Computed values

RPBE gives SnAuCe [P6₃mc] (+2% uniaxial strain along [0001], other dimensions held) a magnetization M of 0.33 Bohr magnetons per atom.

DFT-r2SCAN gives Pt3PdGe2Si2 [Pm] (-0.8% uniaxial strain along [100]) a unit cell dimension a of 5.650 Å, a b lattice parameter of 3.642 Å, a lattice parameter c of 6.100 Å, a ρ_calc of 11.82 g cm⁻³, a mean nearest-neighbour (NN) spacing of 2.433 Å and a distance from palladium to the closest atom in its first coordination shell of 2.479 Å.

DFT-PBE predicts that rock-salt TiN [Fm-3m] has a c44 of 159.9 GPa, a ν (Hill average) of 0.230, a speed of sound (longitudinal, polycrystalline) of 9.871 km s⁻¹, a S-wave velocity of the polycrystalline material of 5.848 km s⁻¹ and a θD from the mean sound velocity of 907.7 K. Experiment gives it a C44 of 170 GPa (cubic), a Poisson's ratio of 0.22 (ceramic), a longitudinal speed of sound of 9.4 km/s (Brillouin scattering), a transverse speed of sound of 5.72 km/s (Brillouin scattering) and a Debye temperature of 636 K (rock-salt (B1)).

DFT-PBE gives ordered Ba₀.₅Sr₀.₅TiO₃ [Cm] a distance from strontium to the closest atom in its first coordination shell of 2.678 Å and a distance from strontium to the furthest atom in its first coordination sphere of 2.987 Å.

LDA+SOC predicts that Lu2Bi2AsCl [P3m1] (at 2 GPa) has a density of states N(E) averaged over approximately EF ± 0.4 eV of 0.663 states/eV per atom.

DFT-PBEsol gives tantalum pentoxide [Cmmm] (at 5 GPa) an orientationally averaged electronic relative permittivity εr,∞ of 5.450 and a lowest optical phonon frequency at Γ (imaginary shown as negative) of -26.81 cm^-1. As measured, Ta2O5 (phase not stated) at ambient pressure has an electronic permittivity of 4.84 (from refractive index squared).

DFT (LDA) gives Ge₂Cr₂O₅ [P3̄m1] a density of states N(E) averaged over approximately EF ± 0.2 eV of 0.538 states/eV per atom, a spin polarization near EF of 65.82 % and a maximum spin magnetic moment on a single atom of 2.076 μ_B.

DFT-PBEsol gives Sn₂ZrBa₃O₉ [P4/mmm] (+1% uniaxial strain along [001]) a strain energy per atom of 1.018 meV/atom and a uniaxial stress σ (positive in tension) of 2.456 GPa.

DFT-PBE predicts that MoZrN₂ [P6̄m2] (+0.75% biaxial strain in the (0001) plane) has a V/N of 11.3 Å³/atom.

DFT-PBE predicts that chromium tantalate [Cmmm] (-2% biaxial strain in the (001) plane) has a magnetization M of 0.50 Bohr magnetons per atom.

DFT-PBEsol predicts that Mg2ZnO3 [I4/mmm] (-0.75% biaxial strain in the (001) plane) has a calculated VBM–CBM gap of 2.32 eV.

GFN1-xTB (tight binding) predicts that ordered In₀.₅Ga₀.₅N [Cm] (-1.5% biaxial strain in the (010) plane) has a V/N of 14.7 Å³/atom.